| Compound | Symmetry | Case | Theory | Result |
|---|---|---|---|---|
| orthorhombic Lu₂TiO₅ | #40 | - | derived from HSE06, and from the study of self-trapping (r2SCAN, with the carrier's self-interaction removed), with any spin-orbit correction | calculated self-trapped electron level above the VBM (any SOC correction included in the gap) 3.27 eV |
| tetragonal Sc₂Zn₂In | #127 | - | r²SCAN | magnetic moment 0.00 Bohr magnetons per atom |
| trigonal FeCoAl | #156 | - | r²SCAN | D_calc 6.76 g/cm³; formation energy with respect to competing phases 81 meV atom⁻¹; cohesive energy 4.62 eV/atom; electronic density of states at the Fermi level N(EF) 0.58 per eV per atom |
| Pt6CuSn | Fm-3m | (111) surface | r²SCAN | E_surf 1.49 J/m2 |
| rock salt CrN | - | (311) slab | r²SCAN | E_surf 2.76 J/m2 |
| tetragonal FeCrTeO₆ | #102 | - | r2SCAN+U | OH adsorption free energy 1.09 eV; overpotential for the oxygen evolution reaction (OER) 0.77 V; ΔG(OH* → O*) 1.09 eV; unsigned offset of the step free energy ΔG(OH → O) from 1.6 eV 0.51 eV |
| rhombohedral La₄Ti₃O₁₂ | #148 | - | HSE06 | static dielectric constant κ 60.3 |
| monoclinic ordered BeGeAs₀.₅P₁.₅ | #5 | - | r2SCANh | calculated E_gap 1.52 eV |